Calculated properties

According to r2SCAN and HSE06, La3FeAlS7 in P63 has a static relative permittivity of 18.
According to DFT-r2SCAN, YAlO3 in Pmc21 (remark: without LO-TO splitting) has a highest optical phonon frequency at Γ of 804 1/cm.
According to DFT-r2SCAN, Bi2PdRuZr2 in I-42d, #122 (300 K) has a κ_lat of 8.3 W/(m·K), a lattice contribution to thermal conductivity in the isotopically pure limit of 8.4 W/(m·K), a lattice thermal conductivity at a grain size of 100 nm of 4.5 W/(m·K), a lattice thermal diffusivity of 4.7 mm²/s, a C_V/V of 1.78 MJ/(m³ K) and a heat-capacity-weighted anharmonic linewidth-to-frequency ratio in percent of 0.58.
At the HSE06+SOC level, n-type carriers in BiSbTe3 in R3m, #160 shows a maximum power factor per unit relaxation time (PF/τ) for Seebeck magnitudes ≥ 100 μV/K at 600 K of 10 ×10¹⁰ W/(m K² s) and a maximum power factor per unit relaxation time (PF/τ) for Seebeck magnitudes ≥ 100 μV/K at 900 K of 15 ×10¹⁰ W/(m K² s).
According to DFT-r2SCAN, La2SiO7C in P-1, #2 has a wavenumber of the most intense infrared band of 1436 1/cm, an intensity of the strongest IR band of 1777 km/mol, an IR intensity summed over all modes of 9930 km/mol and a highest longitudinal-optic (LO) polar mode frequency of 1527 1/cm.
According to DFT-r2SCAN, Na3GdC3O9 in Ama2, #40 has a mean on-site force constant Φ_ii of Na of 53 N/m, a mean on-site force constant Φ_ii of Gd of 232 N/m, a mean on-site force constant Φ_ii of C of 903 N/m and a mean on-site force constant Φ_ii of O of 391 N/m.
At the DFT-r2SCAN level, ZnCa3Ge5O14 in P321, #150 (300 K) shows a lattice thermal conductivity along the a axis of 1.3 W/(m·K), a lattice thermal conductivity along the b axis of 1.3 W/(m·K) and a LTC along the c-axis of 1.8 W/(m·K).
According to DFT-r2SCAN, ZrSiO4 in I41/amd has a mean static relative permittivity ε_s of 12.2, a mean polar optical phonon energy of 82 meV and a mean phonon energy of 59 meV. When it is measured, the static permittivity is 12 (tetragonal).